Simulation summary

Task: estimate the r2SCAN+SOC result for CsScCdF6 (P312).
Answer: formation energy per atom -3.40 eV atom⁻¹